According to PET-OMAD-S+D3(BJ) (machine-learned potential), ZnCd₂MgS₄ (space group I4̄) has a lowest optical phonon at the zone centre (negative if imaginary) of 58.85 cm⁻¹.